Calculated properties

With PBE+D3(BJ), we obtain for hexagonal ordered GaSe₀.₅S₀.₅ in P6̄m2 a cell volume per atom of 22.9 Å³ per atom.

Calculations on trigonal ordered ZnSe₀.₅Te₀.₅ in P3m1 with SevenNet-l3i5 (machine-learned potential) yield a K0 of 50 GPa.